Computed values

Na2CaCdSb2 (Pmc21)
functional: r2SCAN+rVV10
volume per atom: 27.5 Å^3/atom

LiMgF3 (R3c, rhombohedral)
functional: DFT (r2SCAN)
volumetric mass density: 2.97 g/cm³
E_compound − E_competing phases: 13 meV per atom
atomization energy per atom: 4.74 eV atom⁻¹

ScV2B6 (P6/mmm, hexagonal)
functional: DFT (PBE)
net spin moment: 0.00 μB per atom

Heusler ScNi2Al
functional: DFT (r2SCAN)
volume per atom: 13.6 Å^3/atom